ScMnGe (space group P$\bar{6}$2m, hexagonal) by PBEsol -> theoretical band-gap energy 0.0 eV
Pt3Te5Se (space group R3) by r2SCAN+SOC (remark: doubtful) -> density of electronic states g(E) within roughly 0.2 eV on either side of the Fermi level 0.407 states/eV per atom